## orthorhombic CdBeO2 [Pna2_1, No. 33]
r²SCAN+rVV10 results
magnetic moment per atom: 0.00 μ_B/atom

## orthorhombic YScAu [Pnma, No. 62]
r2SCAN results
magnetic moment per atom: 0.00 μ_B/atom

## monoclinic Ge2SiO6 [C2, No. 5]
r2SCAN results
magnetic moment per atom: 0.00 μ_B/atom

## NaC6 [R-3m]
r²SCAN+rVV10 results
magnetic moment per atom: 0.00 μ_B/atom

## K2BaCe2As4 [R-3m]
r²SCAN+rVV10 results
magnetic moment per atom: 0.00 μ_B/atom

## orthorhombic Pa2Ni6Ru2P [Amm2, No. 38]
r2SCAN results
magnetic moment per atom: 0.00 μ_B/atom

## tetragonal Cr5Ge3 [I4/mcm, No. 140]
r2SCAN results
magnetic moment per atom: 0.00 μ_B/atom

## monoclinic ThNi [P2_1/m, No. 11]
PBE results
magnetic moment per atom: 0.00 μ_B/atom

## NdCoSi2 [Cmcm]
r2SCAN results
remark: 4f moments left out
magnetic moment per atom: 0.00 μ_B/atom

## KAuAlP [P3m1]
r2SCAN results
magnetic moment per atom: 0.00 μ_B/atom

## L21 Au2ZrIn
r2SCAN results
magnetic moment per atom: 0.00 μ_B/atom

## rhombohedral Nb2CSe2 [R-3m, No. 166]
r²SCAN+rVV10 results
magnetic moment per atom: 0.00 μ_B/atom

## cubic spinel Zn2GeO4 [Fd-3m]
r2SCAN results
magnetic moment per atom: 0.00 μ_B/atom

## tetragonal LuNi2B2C [I4/mmm, No. 139]
r2SCAN results
magnetic moment per atom: 0.00 μ_B/atom

## hexagonal YRh5 [P6/mmm, No. 191]
r²SCAN+rVV10 results
magnetic moment per atom: 0.00 μ_B/atom

## trigonal NiPdBi2 [P-3m1, No. 164]
r2SCAN results
magnetic moment per atom: 0.00 μ_B/atom

## α-CdCrO4
r²SCAN+rVV10 results
magnetic moment per atom: 0.00 μ_B/atom

## tetragonal RuAl3Si2 [I4cm, No. 108]
r2SCAN results
magnetic moment per atom: 0.00 μ_B/atom

## TcO3F [Cmc21]
r²SCAN+rVV10 results
magnetic moment per atom: 0.00 μ_B/atom

## tetragonal CaYOF3 [P4/nmm, No. 129]
r²SCAN+rVV10 results
magnetic moment per atom: 0.00 μ_B/atom

## orthorhombic Li4TeCl2 [Fddd, No. 70]
r²SCAN+D4 results
magnetic moment per atom: 0.00 μ_B/atom

## cubic PdCu7 [Fm-3m, No. 225]
PBE results
magnetic moment per atom: 0.00 μ_B/atom

## Os2TlP2 [I4/mmm]
r²SCAN+rVV10 results
magnetic moment per atom: 0.00 μ_B/atom

## monoclinic Na3ScBr6 [C2, No. 5]
r²SCAN+rVV10 results
magnetic moment per atom: 0.00 μ_B/atom